Crystal	Space group	Method	Result
Ga9Ag2Ba3	Immm	r2SCAN	5d-projected local density of states at the Fermi level per eV per barium atom 0.34; 4d-projected local density of states at the Fermi level per eV per silver atom 0.049; 4s-projected local density of states at the Fermi level per eV per gallium atom 0.041; 4p-projected local density of states at the Fermi level per eV per gallium atom 0.27
Cu2CdGeS4	I-42m	r2SCAN	size of the S NMR quadrupolar coupling CQ 20.1 MHz; highest nuclear quadrupole resonance frequency of sulfur 10.1 MHz
Mg2YCa	P4/mmm	r2SCAN	reflectance at 450 nm 51 %; reflectance at 550 nm 49 %; reflectance at 633 nm 51 %; reflectance at 650 nm 53 %
Mn2BiCsBr8	R32	r2SCAN+U+rVV10 shifted to the HSE06 gap	n∞ 1.99; ε∞ 3.96; index of refraction n for 589 nm light 2.08; birefringence in the long-wavelength limit 0.091; Δn at 589 nm 0.116; Abbe coefficient 13